| compound | symmetry | system | theory | result |
|---|---|---|---|---|
| monoclinic As₃Ga₂In₄P₃ | Cm | - | MACE-MPA-0 (machine-learned potential) | Voigt–Reuss–Hill shear modulus 27.23 GPa; Hill-averaged Young's modulus 71.20 GPa; ν_VRH 0.307; empirically predicted hardness HV 4.112 GPa; isotropic aggregate VP 4.491 km s⁻¹; polycrystalline shear wave velocity 2.368 km s⁻¹ |
| cubic BaBiFeO₆Pb | F-43m | spins ferromagnetic | r²SCAN | largest atomic spin magnetic moment 2.863 μB |
| HfCrFe2 | P4/mmm | -1.2% uniaxial strain along [001] | PBE | mean atomic volume 13.2 Å3/atom |
| hexagonal Mg₉TmCo₂ intermetallic | P6/mmm | - | PBE | a-axis length 9.332 Å; c-axis length 3.246 Å |